reaction Ru(C6H6)(chd)* → Ru(C6H6)* + chd* on Ru(0001) precovered with 7.5 CO per nm², 1.59 nm² cell, chd: 1,3-cyclohexadiene
functional: harmonic transition-state theory on RPBE//rev-vdW-DF2
remark: the barrier may be too high, as the path starts above the reactants' lowest state; the path may rise further; any barrier to entering the layer is left out; only an estimate, as no saddle converged; may be too fast, as any rise to the separated fragments isn't counted
log10 of the reaction probability per collision from the gas (300 °C, if the layer doesn't block it): -40.9

CH3CH2I(ads) → CH3CHI(ads) + H(ads) on Mo(110) at a N(CH3)2 precoverage of 4.5 nm⁻², cell cross-section 1.12 nm^2
functional: harmonic transition-state theory on optB88-vdW//rev-vdW-DF2
remark: the same calculation in rev-vdW-DF2 missed its lab check on clean surfaces' barriers; the layer rearranges into a higher form than its reference, and a lower one may exist; may be too fast, as any rise to the separated fragments isn't counted; a reactant or product has no intact minimum; further bonds break past the saddle
log10 of the reaction probability per collision from the gas (300 °C, if the layer doesn't block it): -15.2

the reaction CH3CH2OH* → CH2CH2OH* + H* on Ir(111) precovered with 2.9 PF3 per nm², 1.03 nm² cell
functional: harmonic transition-state theory on r2SCAN+rVV10//rev-vdW-DF2
remark: the same calculation in rev-vdW-DF2 missed its lab check on clean surfaces' barriers; any barrier to entering the layer is left out
log10 of the reaction probability per collision from the gas (300 °C, if the layer doesn't block it): -0.7